Calculated properties

compound & symmetry & functional & remark & net magnetic moment [μB per atom] \\
\hline
La23MoO26(O2)11 & Pm & r2SCAN & the magnetic order is undecided & 0.0 \\
Rb12HgU5Br36 & P-1 & r2SCAN+U & the magnetic order is undecided & 0.1 \\
NaBa2Nb5O15 & P4bm & HSE06 & - & 0.0 \\
Ga2Ti2O7 & P2_1/c & r2SCAN & - & 0.0 \\